Calculated properties

| Crystal | Symmetry | Functional | Remark | Formation energy [eV per atom] | expt. |
|---|---|---|---|---|---|
| Sr2SnRuO6 | P4/mmm | DFT (PBEsol) | doubtful: it includes the strain energy of another functional's geometry | -2.05 | - |
| Ba2ZrNbO6 | Fm-3m | MACE-MPA-0 (machine-learned potential) | - | -3.13 | - |
| BaCaSn2O6 | P4/mmm | DFT (PBEsol) | - | -2.25 | - |
| Zr4C3N | Pm-3m | DFT (PBEsol) | - | -1.23 | - |
| Ba2LaAg3O6 | P4/mmm | DFT (PBE) | doubtful: it includes the strain energy of another functional's geometry | -1.67 | - |
| Au3SnSb | P2/m | DFT (LDA) | - | 0.06 | - |
| TiSi2C3 | P6_3mc | DFT (PBE) | - | -0.16 | - |
| ordered Cd0.5Zn0.5Se | P-4m2 | DFT (PBEsol) | - | -0.60 | - |
| HfZrVS6 | P3m1 | DFT (PBEsol) | doubtful: it includes the strain energy of another functional's geometry | -1.39 | - |
| post-perovskite MgGeO3 | Cmcm | DFT (PBEsol) | - | -2.12 | MgGeO3 (phase not stated): formation enthalpy -1208.3 kJ/mol (298 K) |
| GeSiCSn | P3m1 | DFT (PBEsol) | doubtful: it includes the strain energy of another functional's geometry | 0.40 | - |
| ordered AlP0.25Sb0.75 | Cmmm | DFT (LDA) | - | 0.14 | - |
| Ta3Mo2C5 | Immm | WC | doubtful: it includes the strain energy of another functional's geometry | -0.37 | - |
| GeGa2Te4 | R-3m | rev-vdW-DF2 | - | -0.06 | - |
| Ni8In2Se | P4/mmm | PET-OMat-S (machine-learned potential) | - | -0.07 | - |
| ordered Ba0.2Sr0.8 | R-3m | DFT (PBEsol) | - | 0.01 | - |